Computed values

crystal, functional, remark, closest N separation at the diffusion saddle point (lowest-barrier hop) [Å], "adatom z coordinate at the saddle point of the easiest hop, with the clean surface's topmost atom at z = 0 [Å]", net Bader charge at the saddle point of the lowest-energy hopping path [e], magnitude of the adatom's Hirshfeld magnetic moment (spin only) at the easiest hop's transition state [Bohr magnetons]
one Mo atom coadsorbed with 0.25 monolayer of N on Rh(111), DFT-PBEsol, the added element's arrangement is assumed, 1.86, 0.78, 0.96, 0.00
individual Fe atom on an uncovered GaN(10-10) substrate, r2SCAN+rVV10, a lower site may have been missed, 2.10, 1.29, 0.54, 3.70